Simulation summary

Li2BaSrP2 (P-3m1, trigonal) / N12 / ΔHf -0.78 eV per atom